Simulation summary

Compound & Symmetry & Theory & Spin-splitting energy ΔE (VB) [meV] & Linear-in-k valence-band spin-splitting parameter [eV Å] & Magnitude of the conduction-band spin splitting [meV] & Spin-splitting strength α in the conduction band [eV Å] \\
\hline
KAuO & I4/mmm, No. 139 & r2SCAN with spin–orbit coupling & 0.00 & 0.00 & 0.00 & 0.00 \\